Computed values

* ordered Hf₀.₅Zr₂.₅C₂ [C2/m]: DFT-PBEsol (remark: without LO-TO splitting) highest phonon wavenumber at q = 0 (without LO–TO splitting) 611 cm-1
* Ti5WCo4 [P4/mmm]: EAM (force field) (remark: without LO-TO splitting) highest phonon wavenumber at q = 0 (without LO–TO splitting) 267 cm-1